Formula & Space group & System & Method & Cleavage energy [J/m²] \\
\hline
monoclinic In$_4$S$_3$Te$_3$ & Cm & sheet, 2 layers & PET-OMat-S+D3(BJ) (machine-learned potential) & 0.37 \\
hexagonal GaTe & P63/mmc & sheet, 3 layers & PBE+D3(BJ) & 0.31 \\
2H-tungsten telluride & - & sheet, 4 layers & rev-vdW-DF2 & 0.38 \\
rhombohedral cadmium(II) chloride (CdCl$_2$) & R-3m & sheet, 1 layer & PET-OMat-S+D3(BJ) (machine-learned potential) & 0.19 \\
rhombohedral PbSiAs$_2$ & R3m & sheet, 2 layers & PBE+D3(BJ) & 0.27 \\
rhombohedral antimony(III) sulfide (Sb$_2$S$_3$) & R-3m & sheet, 2 layers & SevenNet-l3i5+D3(BJ) (machine-learned potential) & 0.44 \\
rhombohedral gallium monosulfide (GaS) & R-3m & sheet, 3 layers & PET-OMAD-S+D3(BJ) (machine-learned potential) & 0.46 \\
1T-hafnium disulphide & P-3m1 & sheet, 4 layers & DFT-LDA & 0.21 \\
monoclinic WMoSe$_3$Te & P2/m & sheet, 2 layers & MACE-MPA-0+D3(BJ) (machine-learned potential) & 0.56 \\
BiSbSeTe2 & C2/m & sheet, 2 layers & PBE+D3(BJ) & 0.44 \\
orthorhombic ZrMoS$_4$ & Pmmn & sheet, 2 layers & PBE+D3(BJ) & 0.53 \\
monoclinic BiSbSTe$_2$ & C2/m & sheet, 2 layers & PBE+D3(BJ) & 0.43 \\